DFT results

AgBO2 (space group C2/m, monoclinic) by LDA => electron effective mass m* 0.74 m_0
CaSnP2O8 (space group C2/m) by GGA-PBEsol => electron effective mass m* 0.66 m_0